When the surface reaction CH3CH_ads → CH3_ads + CH_ads over Ru(10-15) is calculated with rev-vdW-DF2 (remark: not checked against measurements), the reaction energy with each species adsorbed separately is -0.65 eV.

We ran optB88-vdW//rev-vdW-DF2 on hydrogen transfer from adsorbed C2H6 to the Si-terminated TiSi(210) surface (b < c < a setting) to form adsorbed C2H5 (remark: not checked against measurements) and found that its reaction energy with each species adsorbed separately is 0.51 eV.

We ran r2SCAN+rVV10//rev-vdW-DF2 on the splitting of adsorbed SiCl2I into adsorbed SiCl2 and one iodine adatom on the silicon-terminated (10-11) plane of hexagonal MoSi2 (remark: not checked against measurements; the surface itself rearranges) and found that its reaction energy with each species adsorbed separately is -0.86 eV.

When the reaction O-H* + O-Zr(NEtMe)3* → (O)2Zr(NEtMe)2* + HNEtMe (later ligand exchange; following O-H* + Zr(NEtMe)4 → O-Zr(NEtMe)3* + HNEtMe; the grafted Zr is bonded to two O of the surface) on m-ZrO2(-111) surface hydroxylated with 4.5 bridge-bonded OH per nm² (1.33 nm² slab cell) is calculated with HSE06-D3(BJ)//r2SCAN+rVV10 (remark: not checked against measurements; other bonds change too), the reaction energy ΔEr to the isolated products is 1.47 eV and the energy required to desorb the gaseous product is 0.80 eV.

We ran optB88-vdW//rev-vdW-DF2 on CH3N* → CH3* + N* on the Si-terminated tetragonal WSi2(112) surface (remark: not checked against measurements) and found that its reaction energy with each species adsorbed separately is -0.83 eV.

When the surface reaction CH3C(CH2)O_ads → CH3CO_ads + CH2_ads over Cu(111) is calculated with r2SCAN+rVV10//rev-vdW-DF2 (remark: not checked against measurements), the reaction energy with each species adsorbed separately is 1.53 eV.

When the reaction Ga-O-H* + Hf(NMe2)4 → Ga-O-Hf(NMe2)3* + HNMe2 (next cycle's ligand exchange; following O-H* + GaMe3 → O-GaMe2* + CH4 and then O-GaMe2* + H2O → O-GaMe(OH)* + CH4 and then O-GaMe(OH)* + H2O → O-Ga(OH)2* + CH4; the grafted Ga is bonded to one O and one OH of the surface) on α-cristobalite SiO2(101) with 4.9 single silanols per nm² (1.63 nm² cell) is calculated with HSE06-D3(BJ)//r2SCAN+rVV10 (remark: not checked against measurements), the E(separated products, best site found) − E(separated reactants) is -1.76 eV.

We ran RPBE//rev-vdW-DF2 on the reaction HiPr-amd* → iPr-amd* + H* on Al-terminated θ-CuAl2(001) (HiPr-amd: N,N'-diisopropylacetamidine, iPr-amd: N,N'-diisopropylacetamidinate) (remark: not checked against measurements) and found that its reaction energy with each species adsorbed separately is -0.58 eV.

We ran rev-vdW-DF2 on SiClF* dissociation to SiCl* and F* on C54-phase TiSi2(131) with mixed Si/Ti termination (indexed with a < b < c) (remark: not checked against measurements) and found that its reaction energy with each species adsorbed separately is -0.26 eV.

When the reaction Si-O + H2O → Si-OH + H-O of one molecule with one Si-O bond in Si4O5N2 in the amorphous state (a single typical 1.62 Å bond between the attacked Si (bound to 3 O, 1 N) and the leaving O (bound to 2 Si, bond angle 124°)) is calculated with PBE0-D3(BJ) on r2SCAN+rVV10 geometries (remark: the same calculation in r2SCAN+rVV10 missed its lab check on reaction energies; a learned potential made the glass; the attacked bond doesn't fully break), the reaction energy ΔE referenced to the isolated molecule and the bare glass, negative if favorable is 1.24 eV.

We ran rev-vdW-DF2 on AlF* → Al* + F* on Ir(111) (remark: this method puts whole depositions too far uphill) and found that its reaction energy with each species adsorbed separately is 2.34 eV.

We ran r2SCAN+rVV10//rev-vdW-DF2 on the dissociation of adsorbed CH3C(CH)NCHCHNC(CH2)CH3 into adsorbed CH3C(CH)NCHCHNC(CH)CH3 and H on the Al/Ni-terminated NiAl(110) surface (remark: not checked against measurements) and found that its reaction energy with each species adsorbed separately is -0.20 eV.